First-principles data

DFT (r2SCAN) run on orthorhombic Ca2MnAs2 (calcium manganese arsenide) (space group Cmc21), absolute temperature 300 K finished: median mean free path (MFP) of heat-conducting phonons = 24 nm, median speed of heat-carrying phonons = 2.3 km s⁻¹, median phonon lifetime (heat-carrying modes) = 8.6 ps
r2SCAN + SOC run on rhombohedral HgCdS2 (mercury cadmium sulfide) (space group R3m) (remark: The undoped crystal's own electrons and holes change the coefficient by 10 μV/K or more up to 10¹⁸ per cm³ at 600 K and up to 10¹⁹ at 900 K, and the second set's often at heavier doping and lower temperature too. Those values, of which some even have their sign reversed, hang on the gap, and on giving electrons and holes the same relaxation time. r2SCAN usually makes a gap too narrow. HSE06 gives these bands a gap of 1.11 eV) finished: intrinsic carrier concentration at 300 K = 2.3e+14 cm^-3, intrinsic carrier concentration at 600 K = 1.1e+17 cm^-3, intrinsic carrier concentration at 900 K = 1.2e+18 cm^-3
DFT (r2SCAN) run on tetragonal LiUN2 (lithium uranium nitride) (space group I41/amd) (remark: without LO-TO splitting) finished: top zone-centre optical mode = 512 cm⁻¹
DFT (r2SCAN) run on Na2TiO3 (space group C2/c), at 600 K finished: phonon frequency below which 50% of the heat is carried = 79 cm⁻¹, phonon frequency below which 90% of the heat is carried = 357 cm⁻¹
DFT (r2SCAN) run on orthorhombic SrNiGe2 (strontium nickel germanide) (space group Cmcm) finished: plasma frequency along the a axis = 4.6 eV, ħω_p,b = 3.3 eV, plasma energy along the c axis = 5.4 eV
r2SCAN+rVV10 run on orthorhombic GeHfTe4 (space group Cmc21) finished: average on-site IFC (Hf) = 164 N/m, average on-site IFC (Ge) = 125 N/m, average on-site IFC (Te) = 103 N/m
DFT (r2SCAN) run on WRh3 (space group P63/mmc) finished: electron–phonon coupling constant λ = 0.41, partial λ of the lowest three phonon branches relative to λ_tot = 12 %, superconducting transition temperature = 0.49 K, superconducting Tc from anisotropic theory = 0.60 K, critical temperature Tc estimated with McMillan's equation = 0.54 K, Allen–Dynes Tc = 0.55 K
DFT-PBEsol run on orthorhombic Ca-Rh-Ga compound Ca3Rh2Ga3 (space group Pnma) finished: r.m.s. band velocity at the Fermi level = 0.24 ×10⁶ m/s, logarithmic average phonon frequency ω_log = 10 meV, λ-weighted rms phonon frequency √⟨ω²⟩ = 14 meV, EPC constant λ × second moment of the phonon energy ⟨ω²⟩ = 81 meV², phonon energy at which the cumulative electron-phonon coupling λ(ω) reaches half its total = 11 meV, ħω_max = 30 meV